Simulation summary

## largely disordered CaRu gate electrode on amorphous Al2O3, with 7 interfacial O atoms per nm²
DFT-r2SCAN results
remark: a learned potential made the glass
work function Φ of the detached electrode: 2.808 eV

## crystalline MoVN2 gate electrode on amorphous HfO2, with 4.5 interfacial O atoms per nm²
DFT-r2SCAN results
remark: a learned potential made the glass
work function Φ of the detached electrode: 5.883 eV

## AlMo gate electrode on amorphous ZrO2
DFT-r2SCAN results
remark: a learned potential made the glass
work function Φ of the detached electrode: 4.164 eV
ideal work of separation with unrelaxed surfaces: 2.468 J/m2

## crystalline Nb3YC4 gate electrode on amorphous Al2O3, with 2 interfacial O atoms per nm²
DFT-r2SCAN results
remark: a learned potential made the glass
work function Φ of the detached electrode: 4.320 eV
ideal work of separation with unrelaxed surfaces: 2.888 J/m2

## crystalline Ir3V on amorphous HfSiO4 with 7 O/nm² between them
DFT-r2SCAN results
remark: a learned potential made the glass
work function Φ of the detached electrode: 5.814 eV
ideal work of separation with unrelaxed surfaces: 1.485 J/m2

## crystalline Ti3WC4 gate electrode on amorphous ZrO2, with 7 interfacial O atoms per nm²
DFT-r2SCAN results
remark: a learned potential made the glass
work function Φ of the detached electrode: 5.452 eV

## FeNb gate electrode on amorphous HfO2
DFT-r2SCAN results
remark: a learned potential made the glass
work function Φ of the detached electrode: 3.778 eV
ideal work of separation with unrelaxed surfaces: 2.837 J/m2

## Ir3Hf gate electrode on amorphous ZrO2
DFT-r2SCAN results
remark: a learned potential made the glass
work function Φ of the detached electrode: 4.087 eV
ideal work of separation with unrelaxed surfaces: 3.141 J/m2

## Ru3Zr gate electrode on amorphous Al2O3
DFT-r2SCAN results
remark: a learned potential made the glass
work function Φ of the detached electrode: 3.741 eV
ideal work of separation with unrelaxed surfaces: 2.499 J/m2

## largely disordered Zr3Tl gate electrode on amorphous HfO2, with 7 interfacial O atoms per nm²
DFT-r2SCAN results
remark: a learned potential made the glass
work function Φ of the detached electrode: 3.739 eV

## AlMg gate electrode on amorphous ZrO2
DFT-r2SCAN results
remark: a learned potential made the glass
work function Φ of the detached electrode: 3.705 eV
ideal work of separation with unrelaxed surfaces: 2.053 J/m2

## crystalline W3Hf gate electrode on amorphous ZrO2, with 4.5 interfacial O atoms per nm²
DFT-r2SCAN results
remark: a learned potential made the glass
work function Φ of the detached electrode: 4.588 eV
ideal work of separation with unrelaxed surfaces: 3.339 J/m2